{"compound": "Au2SrGeS4", "space_group": "I222, #23", "method": "r2SCAN+rVV10", "net spin moment [μ_B/atom]": 0.00}
{"compound": "alpha-KTe", "method": "an independent-particle absorption spectrum (r2SCAN, shifted to HSE06's gap)", "ε_∞ (IPA)": 4.42, "polarization anisotropy of the absorption onset [eV]": 0.78, "calculated blueshift of the optical absorption onset from the electronic band gap [eV]": 2.06}